{"formula": "diamond cubic Si", "sg": "Fd-3m", "case": "C on Si's site next to interstitial Cr, charge 0, spin 2, about Cs symmetry, nucleus: Si with 1 C at 1.94 Å, 3 Si at 2.33 to 2.48 Å and 1 Cr at 2.56 Å, 2.56 Å from the atom with the most spin, mean of 2 alike", "xc": "HSE06", "remark": "the isotropic part lacks core polarization", "²⁹Si A-tensor principal component of least magnitude [MHz]": 3.57, "middle principal silicon-29 HFC value by magnitude [MHz]": 5.57, "²⁹Si principal hyperfine coupling constant of largest magnitude [MHz]": 6.37}
{"formula": "Si2N2O", "sg": "Cmc21", "case": "vacancy of O, charge +1, spin 1/2, about Cs symmetry, nucleus: Si with 1 O at 1.62 Å and 3 N at 1.71 to 1.75 Å, 3.0 Å from the atom with the most spin, mean of 2 alike", "xc": "HSE06", "remark": "this charge is never the stable one; the isotropic part lacks core polarization", "²⁹Si A-tensor principal component of least magnitude [MHz]": -6.87, "middle principal silicon-29 HFC value by magnitude [MHz]": -7.11, "²⁹Si principal hyperfine coupling constant of largest magnitude [MHz]": -9.79}
{"formula": "beta-N₄Si₃", "sg": "P6₃/m, No. 176", "case": "Au dopant on a Si site, charge +1, spin 1, about C1 symmetry, nucleus: Si with 4 N at 1.69 to 1.77 Å, 3.3 Å from the atom with the most spin", "xc": "HSE06", "remark": "the isotropic part lacks core polarization", "²⁹Si A-tensor principal component of least magnitude [MHz]": 9.71, "middle principal silicon-29 HFC value by magnitude [MHz]": 12.0, "²⁹Si principal hyperfine coupling constant of largest magnitude [MHz]": 12.3}
{"formula": "4H-SiC", "sg": "P63mc", "case": "vacancy of C, 4H polytype, charge +1, spin 1/2, on the quasi-cubic site of C, about Cs symmetry, nucleus: Si with 4 C at 1.88 to 1.90 Å, 3.03 Å from the atom with the most spin, mean of 2 alike", "xc": "HSE06", "remark": "the isotropic part lacks core polarization", "²⁹Si A-tensor principal component of least magnitude [MHz]": -13.0, "middle principal silicon-29 HFC value by magnitude [MHz]": -13.1, "²⁹Si principal hyperfine coupling constant of largest magnitude [MHz]": -18.1}
{"formula": "alpha-quartz O₂Si", "case": "B–Al complex (B_Si–Al_Si), charge -1, spin 1/2, about C1 symmetry, nucleus: Si with 4 O at 1.59 to 1.63 Å, 3.24 Å from the atom with the most spin", "xc": "HSE06", "remark": "HSE06, which gave the structure, may spread the hole too far; the isotropic part lacks core polarization", "²⁹Si A-tensor principal component of least magnitude [MHz]": 1.44, "middle principal silicon-29 HFC value by magnitude [MHz]": 2.57, "²⁹Si principal hyperfine coupling constant of largest magnitude [MHz]": 2.79}
{"formula": "zinc-blende GeSi", "case": "vacancy–P complex (v_Si–P_Ge), an ordered alloy, charge -2, spin 1/2, about Cs symmetry, nucleus: Si with 4 Ge at 2.40 to 2.42 Å, 6.32 Å from the atom with the most spin, mean of 2 alike", "xc": "HSE06", "remark": "the isotropic part lacks core polarization", "²⁹Si A-tensor principal component of least magnitude [MHz]": -9.66, "middle principal silicon-29 HFC value by magnitude [MHz]": -9.99, "²⁹Si principal hyperfine coupling constant of largest magnitude [MHz]": -16.9}